First-principles data

At the r²SCAN+rVV10 level, Rb2NaBiBr6 (rubidium sodium bismuth bromide) [P21/c, no. 14] shows a mean atoms-in-molecules (AIM) basin volume for Rb of 28.9 Å3, a mean atoms-in-molecules (AIM) basin volume for Na of 9.4 Å3, a mean atoms-in-molecules (AIM) basin volume for Bi of 21.6 Å3 and a mean atoms-in-molecules (AIM) basin volume for Br of 42.1 Å3.
According to r2SCAN, tetragonal PdPtAuSn [I-4m2] has a mean atoms-in-molecules (AIM) basin volume for Pd of 15.8 Å3, a mean atoms-in-molecules (AIM) basin volume for Pt of 18.7 Å3, a mean atoms-in-molecules (AIM) basin volume for Au of 17.8 Å3 and a mean atoms-in-molecules (AIM) basin volume for Sn of 15.3 Å3.
According to r2SCAN, orthorhombic TlBeMnS<sub>3</sub> [Cmcm] has a mean atoms-in-molecules (AIM) basin volume for Tl of 29.1 Å3, a mean atoms-in-molecules (AIM) basin volume for Be of 2.0 Å3, a mean atoms-in-molecules (AIM) basin volume for Mn of 10.1 Å3 and a mean atoms-in-molecules (AIM) basin volume for S of 27.2 Å3.
At the r2SCAN level, tetragonal W<sub>3</sub>Al<sub>4</sub> [I4/mmm] shows a mean atoms-in-molecules (AIM) basin volume for W of 23.3 Å3 and a mean atoms-in-molecules (AIM) basin volume for Al of 9.2 Å3.
According to r²SCAN+rVV10, NaPrSe2 [R-3m] has a mean atoms-in-molecules (AIM) basin volume for Na of 9.7 Å3, a mean atoms-in-molecules (AIM) basin volume for Pr of 20.6 Å3 and a mean atoms-in-molecules (AIM) basin volume for Se of 39.5 Å3.
At the r²SCAN+U level, rocksalt cerium monoxide shows a mean atoms-in-molecules (AIM) basin volume for Ce of 20.0 Å3 and a mean atoms-in-molecules (AIM) basin volume for O of 12.5 Å3.
According to r²SCAN+rVV10, RbTlSn2Br6 [C2/c] has a mean atoms-in-molecules (AIM) basin volume for Rb of 29.1 Å3, a mean atoms-in-molecules (AIM) basin volume for Tl of 33.1 Å3, a mean atoms-in-molecules (AIM) basin volume for Sn of 27.6 Å3 and a mean atoms-in-molecules (AIM) basin volume for Br of 39.1 Å3.
According to r2SCAN, tetragonal V<sub>5</sub>Cr<sub>4</sub>Ru [P4/mmm] has a mean atoms-in-molecules (AIM) basin volume for V of 11.0 Å3, a mean atoms-in-molecules (AIM) basin volume for Cr of 13.8 Å3 and a mean atoms-in-molecules (AIM) basin volume for Ru of 17.9 Å3.
According to r²SCAN+rVV10, monoclinic SrPd<sub>2</sub>Bi<sub>2</sub> [P2<sub>1</sub>/m] has a mean atoms-in-molecules (AIM) basin volume for Sr of 20.5 Å3, a mean atoms-in-molecules (AIM) basin volume for Pd of 23.6 Å3 and a mean atoms-in-molecules (AIM) basin volume for Bi of 28.9 Å3.
At the r2SCAN level, SrPdAg4 [F-43m] shows a mean atoms-in-molecules (AIM) basin volume for Sr of 17.6 Å3, a mean atoms-in-molecules (AIM) basin volume for Pd of 24.5 Å3 and a mean atoms-in-molecules (AIM) basin volume for Ag of 19.6 Å3.
According to r2SCAN, Zr3FeZn [Fmmm] has a mean atoms-in-molecules (AIM) basin volume for Zr of 17.8 Å3, a mean atoms-in-molecules (AIM) basin volume for Fe of 20.5 Å3 and a mean atoms-in-molecules (AIM) basin volume for Zn of 22.2 Å3.
According to r2SCAN, monoclinic rubidium dihydrogen phosphite [P2<sub>1</sub>/c] has a mean atoms-in-molecules (AIM) basin volume for Rb of 26.6 Å3, a mean atoms-in-molecules (AIM) basin volume for H of 6.2 Å3, a mean atoms-in-molecules (AIM) basin volume for P of 3.8 Å3 and a mean atoms-in-molecules (AIM) basin volume for O of 19.0 Å3.
According to r2SCAN, monoclinic Au<sub>4</sub>In [P2<sub>1</sub>/c] has a mean atoms-in-molecules (AIM) basin volume for Au of 20.5 Å3 and a mean atoms-in-molecules (AIM) basin volume for In of 19.4 Å3.
At the r2SCAN level, orthorhombic MnFeCo<sub>14</sub> [Cmmm] shows a mean atoms-in-molecules (AIM) basin volume for Mn of 10.4 Å3, a mean atoms-in-molecules (AIM) basin volume for Fe of 10.8 Å3 and a mean atoms-in-molecules (AIM) basin volume for Co of 11.2 Å3.
At the r²SCAN+rVV10 level, triclinic AgHgI<sub>2</sub> [P-1] shows a mean atoms-in-molecules (AIM) basin volume for Ag of 21.8 Å3, a mean atoms-in-molecules (AIM) basin volume for Hg of 28.5 Å3 and a mean atoms-in-molecules (AIM) basin volume for I of 42.4 Å3.
According to r2SCAN, Mg5PdAu2Sn2 [P4/mbm] has a mean atoms-in-molecules (AIM) basin volume for Mg of 6.8 Å3, a mean atoms-in-molecules (AIM) basin volume for Pd of 36.9 Å3, a mean atoms-in-molecules (AIM) basin volume for Au of 33.2 Å3 and a mean atoms-in-molecules (AIM) basin volume for Sn of 32.9 Å3.
According to r²SCAN+U+rVV10, TlCaMnBr5 [C2/c] has a mean atoms-in-molecules (AIM) basin volume for Tl of 33.8 Å3, a mean atoms-in-molecules (AIM) basin volume for Ca of 13.8 Å3, a mean atoms-in-molecules (AIM) basin volume for Mn of 15.2 Å3 and a mean atoms-in-molecules (AIM) basin volume for Br of 41.2 Å3.
According to r2SCAN, tetragonal Y<sub>2</sub>Pd<sub>3</sub>AgGa<sub>4</sub> [P-4m2] has a mean atoms-in-molecules (AIM) basin volume for Y of 16.4 Å3, a mean atoms-in-molecules (AIM) basin volume for Pd of 22.4 Å3, a mean atoms-in-molecules (AIM) basin volume for Ag of 20.3 Å3 and a mean atoms-in-molecules (AIM) basin volume for Ga of 16.5 Å3.
According to r2SCAN, SrPt4Bi [F-43m] has a mean atoms-in-molecules (AIM) basin volume for Sr of 15.7 Å3, a mean atoms-in-molecules (AIM) basin volume for Pt of 19.7 Å3 and a mean atoms-in-molecules (AIM) basin volume for Bi of 22.2 Å3.
At the r²SCAN+rVV10 level, monoclinic BaAsH [P2<sub>1</sub>/m] shows a mean atoms-in-molecules (AIM) basin volume for Ba of 29.0 Å3, a mean atoms-in-molecules (AIM) basin volume for As of 40.3 Å3 and a mean atoms-in-molecules (AIM) basin volume for H of 8.4 Å3.
According to r2SCAN, tetragonal Ti<sub>4</sub>WIr<sub>3</sub> [P4/mmm] has a mean atoms-in-molecules (AIM) basin volume for Ti of 9.1 Å3, a mean atoms-in-molecules (AIM) basin volume for W of 20.6 Å3 and a mean atoms-in-molecules (AIM) basin volume for Ir of 21.3 Å3.
At the r2SCAN level, monoclinic Rh<sub>3</sub>S<sub>8</sub> [P2<sub>1</sub>/c] shows a mean atoms-in-molecules (AIM) basin volume for Rh of 14.2 Å3 and a mean atoms-in-molecules (AIM) basin volume for S of 17.7 Å3.
According to r2SCAN, rhombohedral Ca<sub>3</sub>PdPt<sub>6</sub>B<sub>2</sub> [R-3m] has a mean atoms-in-molecules (AIM) basin volume for Ca of 13.1 Å3, a mean atoms-in-molecules (AIM) basin volume for Pd of 20.6 Å3, a mean atoms-in-molecules (AIM) basin volume for Pt of 20.9 Å3 and a mean atoms-in-molecules (AIM) basin volume for B of 6.3 Å3.
According to r²SCAN+rVV10, Mg3InBi [P-1] has a mean atoms-in-molecules (AIM) basin volume for Mg of 9.5 Å3, a mean atoms-in-molecules (AIM) basin volume for In of 43.0 Å3 and a mean atoms-in-molecules (AIM) basin volume for Bi of 48.7 Å3.